First-principles data

GeSe [No. 63]; r²SCAN+rVV10; calculated density: 5.54 g/cc; energy relative to the most stable decomposition products: 79 meV/atom; cohesive energy (E_coh): 3.54 eV/atom; vs measured: GeSe (Pnma): cohesive energy = 642 kJ/mol (heats of formation); GeSe (orthorhombic, Pnma): density = 5.56 g/cm³
ZnRu3Zr8 [No. 89]; r2SCAN; net magnetization: 0.0 Bohr magnetons per atom
WRu2Zn [Fm-3m]; r²SCAN+DMFT at 600 K with a fixed double counting; magnetic-ion contribution to the states at the poorer edge of the DMFT gap (0 if there is no gap or a wide band sets it): 0.00 %
Pb2Fe9Ge7 [No. 191]; r2SCAN; volume per atom: 16 Å³ per atom
CoEr2BaO5 [No. 71]; r²SCAN+U (remark: 4f moments left out); maximum local magnetic moment: 2.44 Bohr magnetons; magnetisation μ_0M: 0.00 T; energy advantage of parallel spin alignment over the best alternative arrangement: -62 meV per magnetic atom
Li2B2S5 [No. 63], (111) surface; r2SCAN; E_surf: 0.1 J m-2
ordered BeSe0.5S0.5 [No. 160]; derived from diffusion Monte Carlo on cohesion (with LDA's fixed nodes) and from the RPA on formation and cohesion (on r²SCAN's orbitals); RPA underestimate of E_coh: 0.11 eV/atom
InLa2Ge2 [No. 127]; r2SCAN; theoretical band gap E_g: 0.0 eV
MgBa4Si2N6 [No. 70]; derived from diffusion Monte Carlo on cohesion (with LDA's fixed nodes) and from the RPA on formation and cohesion (on r²SCAN's orbitals); RPA underestimate of E_coh: 0.13 eV/atom
MgBaH4 [No. 63]; r2SCAN; calculated density: 3.40 g/cc; energy relative to the most stable decomposition products: 5 meV/atom; cohesive energy (E_coh): 2.69 eV/atom
Cu3K2Ge5O14 [No. 2]; r²SCAN+U; shear modulus: 34 GPa; Young's modulus E: 87 GPa
MnTeO3 [Pnma]; r²SCAN+U; calculated density: 5.83 g/cc; energy relative to the most stable decomposition products: 38 meV/atom
IrRbS2 [No. 166]; r2SCAN; shear modulus: 44 GPa; Young's modulus E: 112 GPa
Fe5Mn3 [No. 65]; r2SCAN; bulk modulus B_0: 121 GPa
Fe20Nb3B6 [No. 225], (100) surface; r2SCAN; E_surf: 2.8 J m-2
scheelite-type Mo2YNaO8 [No. 82]; HSE06; HSE06 bulk modulus: 80.4 GPa; G_HSE06: 39 GPa; HSE06 Young's modulus: 100 GPa
Ca2PI [No. 166]; HSE06; theoretical band gap E_g: 2.5 eV
RhScTe [No. 216]; r²SCAN+rVV10; volume per atom: 20 Å³ per atom
Ti3PbO7 [No. 11]; r²SCAN, from the elastic constants; compressional wave speed in the polycrystal: 6.58 km/s; polycrystalline shear wave velocity v_s: 3.57 km/s; elastic Debye temperature: 513 K
VCrLaCaO6 [No. 7]; r²SCAN+U; volume per atom: 11 Å³ per atom
SnCd3K2As4 [No. 8]; r²SCAN+rVV10; enthalpy of formation: -0.4 eV/atom
thortveitite (Sc2Si2O7) [C2/m]; AFQMC on cohesion (against r²SCAN); AFQMC correction to E_coh: -0.01 eV/atom
Cd3Cu2P10 [No. 160]; r2SCAN; calculated density: 4.43 g/cc; energy relative to the most stable decomposition products: 1 meV/atom; cohesive energy (E_coh): 3.18 eV/atom
Sn2Rh2Pr3 [No. 57]; r2SCAN; volume per atom: 25 Å³ per atom